Simulation summary

According to ωB97X-D3(BJ), the initial complex of PtF₆ with Al(CH₃)₃ on the gas-phase ligand-exchange pathway to Pt(CH₃)F₅ + Al(CH₃)₂F (triplet multiplicity) has an entropy at 298 K and 1 bar relative to the separated reactants of -126.9 J/(mol K), a F-Al distance (additional bond between the two reactants) of 1.74 Å, a F-Al Mayer bond order (additional bond between the two reactants) of 0.82, a total Hirshfeld charge on the first reactant's atoms of -0.72 e and a net spin population on the first reactant's atoms of 0.05.

At the ωB97X-D3(BJ) level, the product complex of the gas-phase silylation Cu(P(CH3)3)Cp + SiH4 → Cu(P(CH3)3)(SiH3) + CpH (singlet) shows an entropy at 298 K and 1 bar relative to the separated reactants of -139.4 J/(mol K) and a total Hirshfeld charge on the first reactant's atoms of 0.34 e.

At the ωB97X-D3(BJ) level, the reactant complex of the gas-phase protolysis Al(CH3)2Cl + CH3OH → Al(CH3O)(CH3)2 + HCl (singlet) shows an entropy at 298 K and 1 bar relative to the separated reactants of -158.6 J/(mol K) and a total Hirshfeld charge on the first reactant's atoms of -0.29 e.

According to ωB97X-D3(BJ) (ωB97X-V for some structures), the reactant complex of the gas-phase oxidative addition MoCp(CO)(NO) + SiH2Cl2 → Mo(SiH2Cl)CpCl(CO)(NO) (calculated as a singlet) has an entropy at 298 K and 1 bar relative to the separated reactants of -185.8 J/(mol K).

According to ωB97X-D3(BJ), the product complex of the gas-phase ligand exchange SiH2Cl2 + AlI3 → SiH2ClI + AlClI2 (singlet) has an entropy at 298 K and 1 bar relative to the separated reactants of -152.8 J/(mol K) and a total Hirshfeld charge on the first reactant's atoms of -0.06 e.

At the ωB97X-D3(BJ) level, the reactant complex for gas-phase oxidative addition of SiH₂Cl₂ to IrCl(CO)₂ to give Ir(SiH₂Cl)Cl₂(CO)₂ (calculated as a singlet) shows an entropy at 298 K and 1 bar relative to the separated reactants of -175.5 J/(mol K), a Cl-Si distance (additional bond between the two reactants) of 2.86 Å, a Cl-Si Mayer bond order (additional bond between the two reactants) of 0.23 and a total Hirshfeld charge on the first reactant's atoms of -0.13 e.

At the ωB97X-D3(BJ) level, the reactant complex of the gas-phase ligand exchange IrCp(CO)2 + AlCl3 → IrCl(CO)2 + AlCpCl2 (calculated as a singlet) shows an entropy at 298 K and 1 bar relative to the separated reactants of -186.1 J/(mol K), a Ir-Al distance (additional bond between the two reactants) of 2.54 Å, a Ir-Al Mayer bond order (additional bond between the two reactants) of 0.56 and a total Hirshfeld charge on the first reactant's atoms of 0.50 e.

According to ωB97X-D3(BJ), the product complex for the gas-phase abstraction reaction NbF₅ + SiH₃ → NbF₄ + SiH₃F (spin multiplicity 2) has an entropy at 298 K and 1 bar relative to the separated reactants of -123.0 J/(mol K), a total Hirshfeld charge on the first reactant's atoms of -0.27 e and a net spin population on the first reactant's atoms of 1.00.